Computed values

orthorhombic Ba5Si6 (space group Cmmm, orthorhombic) by r2SCAN -> Im ε_inter at ħω = 3 eV 14, Im ε_inter at ħω = 5 eV 6.2
monoclinic CsAgFeCl6 (space group C2, monoclinic) by HSE06 -> size of the largest magnetic moment inside any iron atomic sphere 4.08 μB, size of the largest magnetic moment inside any silver atomic sphere 0.42 μB, size of the largest magnetic moment inside any chlorine atomic sphere 0.21 μB
Ba2(C3O3N3)(OCN) (space group P-1) by r2SCAN -> ratio of bulk modulus to shear modulus 2.36, longitudinal acoustic velocity 4.40 km s⁻¹, transverse sound velocity 2.29 km s⁻¹, mean acoustic wave velocity 2.56 km s⁻¹, Debye temp. 318 K, lower limit of lattice thermal conductivity 0.87 W m-1 K-1
monoclinic KZrPS5 (space group C2/m, monoclinic) by r2SCAN+rVV10 -> magnitude of e²qQ/h at the Zr site 16.4 MHz, maximum zirconium nuclear quadrupole resonance (NQR) frequency 4.50 MHz, principal component of the electric field gradient at the phosphorus site -2.78 ×10²¹ V/m², (Vxx − Vyy)/Vzz at the P site 0.85
Ni5Cu6Zn (space group Cmmm) by r2SCAN -> L* 82, redness (a*) 1, b* coordinate in CIELAB colour space 4, colour coordinate C* (CIELAB) 5
monoclinic Ca2NbWO6 (space group P2_1/c, monoclinic) by r2SCAN+U -> ratio of bulk modulus to shear modulus 2.12, longitudinal acoustic velocity 6.83 km s⁻¹, transverse sound velocity 3.67 km s⁻¹, mean acoustic wave velocity 4.10 km s⁻¹, Debye temp. 529 K, lower limit of lattice thermal conductivity 1.5 W m-1 K-1
monoclinic NiPdTaTe3 (space group P2_1/m, monoclinic) by r2SCAN+rVV10 -> mean Ni Bader volume 12.2 Å³, mean Pd Bader volume 19.0 Å³, mean Ta Bader volume 14.5 Å³, mean Te Bader volume 32.4 Å³
Zr2Ti5Ni2Zn (space group P4/mbm) by r2SCAN -> shortest Ti–Ni bond length 2.43 Å, shortest Ti–Zn bond length 2.70 Å, shortest Zr–Ni bond length 2.89 Å
LaSbO4 (space group C2/c) by r2SCAN shifted to the HSE06 gap -> refractive index n (λ → ∞) 1.96, electronic dielectric constant 3.83, real part of the complex refractive index at 589 nm 1.99, long-wavelength birefringence 0.042, birefringence (λ = 589 nm) 0.043, Abbe number Vd 39
monoclinic C10H8CaCuO11 (space group C2/c, monoclinic) by r2SCAN+rVV10 -> Cu local moment 0.72 μB
orthorhombic TlCe2S6 (space group Immm, orthorhombic) by r2SCAN+rVV10 -> total magnetic moment per atom 0.1 μ_B/atom
C2H2CuN3 (space group P-1) by r2SCAN+rVV10 -> copper 3d occupation number per atom 9.7, VBM-referenced center of mass of the occupied Cu 3d partial DOS -1.01 eV, carbon 2p occupation number per atom 2.2, VBM-referenced center of mass of the occupied C 2p partial DOS -6.52 eV, nitrogen 2p occupation number per atom 3.3, VBM-referenced center of mass of the occupied N 2p partial DOS -5.80 eV